First-principles data

Calculations on monoclinic CsRbSnBr2I4 [Cm] with HSEsol (remark: doubtful: it includes the strain energy of another functional's geometry) yield an energy of mixing ΔE_mix (reference states: Cs2SnBr2I4 and Rb2SnBr2I4, both in space group Imm2) of -4.262 meV per atom.